bare amorphous Al$_2$O$_3$ substrate, reaction SiMe3(NMe2) → SiC4H12N* + CH3* (SiMe3(NMe2) = (dimethylamino)trimethylsilane), 1.11 nm² cell; optB88-vdW//r²SCAN+rVV10 (remark: r2SCAN+rVV10 missed its lab check on barriers; one patch of a glass that a learned potential made); E$_a$ from the adsorbed state: 1.03 eV; transition-state energy relative to the separated reactants: -0.94 eV
TiN(111) with a full monolayer of O at the next-layer N lattice sites and 1/3 ML H bonded to O, reaction O-H* + HfCp2Cl2 → O-Hf(C5H5)2Cl* + HCl (HfCp2Cl2 = dichlorobis(cyclopentadienyl)hafnium), 0.93 nm² cell; optB88-vdW//r²SCAN+rVV10 (remark: r2SCAN+rVV10 missed its lab check on barriers; a lower path may exist); E$_a$ from the adsorbed state: 1.45 eV; transition-state energy relative to the separated reactants: 0.28 eV
clean (110) surface of tungsten, reaction C5HF6O2* + H2 → Hhfac + H* at a full inhibitor layer of hexafluoroacetylacetone (enol) (bound by Hhfac → C5HO2F6* + ½ H2; 2.0 per nm²), 1.48 nm² cell; r²SCAN+rVV10 (remark: this method missed its lab check on layers' densities and losses; the adsorbed molecule has a nearly broken bond); E$_a$ from the adsorbed state: 1.40 eV
hydrogen-terminated silicon (111) with one Si-H bond per top-layer atom, etch step (*Si)SiBr3 + H2O(g) → *SiH + SiBr3(OH)(g) (H2O breaking the last Si-Si back bond), 1.15 nm² cell; HSE06-D3(BJ)//r²SCAN+rVV10 (remark: r2SCAN+rVV10 missed its lab check on barriers); energy barrier from the adsorbed reactants to the transition state: 1.94 eV; transition-state energy relative to the separated reactants: 1.75 eV; reverse barrier from the adsorbed products: 2.35 eV; overall activation energy (maximum energy rise from any state to any later state, desorption included): 1.94 eV